First-principles data

Boltzmann equation in PET-MAD, on a structure that the potential relaxed and DFT didn't run on R-Nb2O5 (C2/m), temperature: 300 finished: share of the lattice thermal conductivity that is tunnelling between modes at 300 K by the Boltzmann equation in a learned potential = 5 %, share of the heat-carrying phonons' scattering that is by four-phonon collisions at 300 K by the Boltzmann equation in a learned potential = 10 %, free path beyond which half of the heat is carried at 300 K by the Boltzmann equation in a learned potential = 17.3 nm